{"compound": "4H-SiC", "space_group": "P63mc", "system": "Au on Si's site, on the hexagonal site of Si, net spin 3 μB at charge 0 and 2 μB at charge -1", "method": "HISS", "remark": "such values missed their lab check", "emission FWHM at 0 K for electron capture in charge state 0 [eV]": 0.31, "PL FWHM (0 K, hole capture, initial charge -1) [eV]": 0.32}
{"compound": "monoclinic HfO2", "space_group": "P21/c", "system": "Tc on Hf's site, net spin 2 μB at charge +1 and 3 μB at charge 0", "method": "HISS", "remark": "such values missed their lab check", "emission FWHM at 0 K for electron capture in charge state +1 [eV]": 0.62}